{"compound": "lithium iron oxide (Li₂FeO₄)", "space_group": "I-42d, tetragonal", "method": "DFT (PBE)", "magnetic moment [μB/atom]": 0.00}
{"compound": "lithium thallium mercury selenide (LiTlHgSe₂)", "space_group": "P4₂/mmc, tetragonal", "method": "r²SCAN+rVV10", "magnetic moment [μB/atom]": 0.00}
{"compound": "thallium indium sulfide (TlIn₃S₅)", "space_group": "C2/m, monoclinic", "method": "DFT (PBE)", "magnetic moment [μB/atom]": 0.00}
{"compound": "SmMg3Rh4", "space_group": "P4/mmm", "method": "r2SCAN meta-GGA", "remark": "4f moments left out", "magnetic moment [μB/atom]": 0.00}
{"compound": "potassium lanthanum sulfide", "space_group": "P3m1, trigonal", "method": "DFT (PBE)", "magnetic moment [μB/atom]": 0.00}
{"compound": "cobalt hydroxide", "space_group": "C2/m, monoclinic", "method": "r²SCAN+U", "magnetic moment [μB/atom]": 0.00}
{"compound": "Ta2VRu3", "space_group": "P2/m", "method": "DFT (PBE)", "magnetic moment [μB/atom]": 0.21}
{"compound": "mercury telluride", "space_group": "Pm-3n, cubic", "method": "r²SCAN+rVV10", "magnetic moment [μB/atom]": 0.00}
{"compound": "La₂SbTe", "space_group": "R-3m, rhombohedral", "method": "r2SCAN meta-GGA", "magnetic moment [μB/atom]": 0.00}
{"compound": "Ti3Sn2B4", "space_group": "P-6m2", "method": "DFT (PBE)", "magnetic moment [μB/atom]": 0.00}
{"compound": "monoclinic Cu₂SiS₃", "space_group": "Cc, monoclinic", "method": "r²SCANh", "magnetic moment [μB/atom]": 0.00}
{"compound": "rutile-type iron dioxide", "method": "r2SCAN meta-GGA", "magnetic moment [μB/atom]": 0.00}
{"compound": "tantalum vanadium oxide (TaVO₄)", "space_group": "Cmmm, orthorhombic", "method": "DFT (PBE)", "magnetic moment [μB/atom]": 0.33}
{"compound": "rubidium telluride", "space_group": "I4/mmm, tetragonal", "method": "DFT (PBE)", "magnetic moment [μB/atom]": 0.00}
{"compound": "potassium indium bromide (KInBr₂)", "space_group": "Cmcm, orthorhombic", "method": "r²SCAN+rVV10", "magnetic moment [μB/atom]": 0.00}
{"compound": "scandium beryllium arsenide (ScBe₃As₃)", "space_group": "R-3, rhombohedral", "method": "r2SCAN meta-GGA", "magnetic moment [μB/atom]": 0.00}
{"compound": "lithium manganese ruthenium bromide (LiMnRuBr₆)", "space_group": "P312, trigonal", "method": "r²SCAN+U+rVV10", "magnetic moment [μB/atom]": 0.44}
{"compound": "potassium manganese gallium fluoride (KMnGaF₇)", "space_group": "Imma, orthorhombic", "method": "r²SCAN+U", "magnetic moment [μB/atom]": 0.00}
{"compound": "lead metastannate", "space_group": "P-31c, trigonal", "method": "r2SCAN meta-GGA", "magnetic moment [μB/atom]": 0.00}
{"compound": "sodium lutetium sulfide", "space_group": "R-3m, rhombohedral", "method": "r²SCAN+rVV10", "magnetic moment [μB/atom]": 0.00}
{"compound": "potassium ruthenium silicide (KRu₂Si₂)", "space_group": "I4/mmm, tetragonal", "method": "DFT (PBE)", "magnetic moment [μB/atom]": 0.00}
{"compound": "CsMnBr₂Cl₃", "space_group": "Imma, orthorhombic", "method": "r²SCAN+rVV10", "magnetic moment [μB/atom]": 0.00}
{"compound": "CuAu-type copper indium telluride", "method": "DFT (PBE)", "magnetic moment [μB/atom]": 0.00}
{"compound": "chromium gallium germanide (Cr₆GaGe)", "space_group": "Pm-3, cubic", "method": "r2SCAN meta-GGA", "magnetic moment [μB/atom]": 0.00}